DFT results

compound	space group	theory	remark	clamped-ion electro-optic coefficient r41 [pm/V]	clamped-ion electro-optic coefficient r63 [pm/V]
ordered CuGa₀.₅Al₀.₅S₂	I4̄2m	DFT-r2SCAN	signs depend on the cell's orientation	-0.09	-0.10